Simulation summary

When Zr2InC MAX phase (P63/mmc) is calculated with DFT (r2SCAN), the superconducting Tc for a Coulomb pseudopotential of 0.10 is 0.00 K and the superconducting Tc for a Coulomb pseudopotential of 0.16 is 0.00 K.
When HfPdAs (P-62m) is calculated with DFT (r2SCAN), the superconducting Tc for a Coulomb pseudopotential of 0.10 is 5.7 K and the superconducting Tc for a Coulomb pseudopotential of 0.16 is 3.5 K.